compound  symmetry  functional  result
Cd2BeO3  P63/mcm  r²SCAN  density 6.73 g/cm³; energy above competing phases 150 meV/atom; cohesive energy 4.09 eV/atom
Cu2PtRuO5  P2/m  r²SCAN  density 8.24 g/cm³; energy above competing phases 63 meV/atom; cohesive energy 4.58 eV/atom; states at Fermi level 0.22 per eV per atom
V2NiH6  P2_1/m  r²SCAN  density 4.66 g/cm³; energy above competing phases 36 meV/atom; cohesive energy 3.27 eV/atom; states at Fermi level 0.19 per eV per atom
Nb3CrMn2Si3  Amm2  r²SCAN  density 6.70 g/cm³; energy above competing phases 22 meV/atom; cohesive energy 5.35 eV/atom; states at Fermi level 0.58 per eV per atom
PtO2(NO2)(NO3)  P312  r2SCAN+rVV10  density 4.51 g/cm³; energy above competing phases 66 meV/atom; cohesive energy 3.85 eV/atom
Ba2Mn2O5  C2  r²SCAN  density 5.97 g/cm³; energy above competing phases 15 meV/atom; cohesive energy 5.32 eV/atom
B2SeS2  P21/c  r2SCAN+rVV10  density 2.61 g/cm³; energy above competing phases 22 meV/atom; cohesive energy 4.66 eV/atom
BaMo2O7  P-1  r²SCAN  density 4.90 g/cm³; energy above competing phases 6 meV/atom; cohesive energy 5.80 eV/atom
ZrWO5  P2_1/c  r2SCAN+rVV10  density 6.95 g/cm³; energy above competing phases 38 meV/atom; cohesive energy 7.01 eV/atom
AlSn3Sb3  P-3m1  r2SCAN+rVV10  density 5.39 g/cm³; energy above competing phases 111 meV/atom; cohesive energy 3.18 eV/atom; states at Fermi level 0.22 per eV per atom
SrCaTi2O6  Cmcm  r²SCAN  density 4.59 g/cm³; energy above competing phases 15 meV/atom; cohesive energy 6.46 eV/atom
NaCaP  P-62m  r²SCAN  density 2.30 g/cm³; cohesive energy 3.15 eV/atom
Fe5Al8  P4/mmm  r²SCAN  density 4.32 g/cm³; cohesive energy 4.15 eV/atom; states at Fermi level 0.174 per eV per atom
Ca3O2  Fddd  r²SCAN  density 2.80 g/cm³; energy above competing phases 139 meV/atom; cohesive energy 4.82 eV/atom
TiGeNOF9  P2_13  r²SCAN  density 2.94 g/cm³; energy above competing phases -23 meV/atom; cohesive energy 4.33 eV/atom
AlVSeS3  P-1  r2SCAN+rVV10  density 3.20 g/cm³; energy above competing phases 120 meV/atom; cohesive energy 4.36 eV/atom
MgBe8C3N2  P-3m1  r²SCAN  density 2.70 g/cm³; energy above competing phases 9 meV/atom; cohesive energy 5.22 eV/atom
AlSnAsO4  Pmc21  r2SCAN+rVV10  density 5.15 g/cm³; energy above competing phases 140 meV/atom; cohesive energy 5.15 eV/atom
SnTeO4  Pna2_1  r2SCAN+rVV10  density 6.81 g/cm³; energy above competing phases 126 meV/atom; cohesive energy 4.31 eV/atom
K3Tc2O4F3  I4/mmm  r²SCAN  density 4.34 g/cm³; energy above competing phases 99 meV/atom; cohesive energy 4.62 eV/atom
NaTaO2  P63/mmc  r²SCAN  density 9.05 g/cm³; energy above competing phases 17 meV/atom; cohesive energy 6.12 eV/atom
FeTa2WO6F6  R-3  r2SCAN+U+rVV10  density 6.19 g/cm³
MnScF6  C2/c  r2SCAN+U  density 3.24 g/cm³; energy above competing phases 20 meV/atom
CaCu4Mn2O8  I4/mmm  r2SCAN+U  density 4.42 g/cm³; energy above competing phases 143 meV/atom